DFT results

LaNiPtGa2 (P4/nmm) by r2SCAN → formation enthalpy -0.84 eV/atom
hafnium tantalum aluminum carbide (HfTa₂AlC₂) (#194) by r2SCAN → formation enthalpy -0.77 eV/atom